First-principles data

Compound & Space group & Case & Functional & Shortest Pb–As separation, defect charge -1 [Å] & off-center displacement of Pb (charge state -1) [Å] \\
\hline
InAl$_{3}$As$_{4}$ & P$\bar{4}$3m & $\mathrm{Pb_{Al}}$ defect, ordered phase of the alloy & r2SCAN meta-GGA & 2.83 & 0.18 \\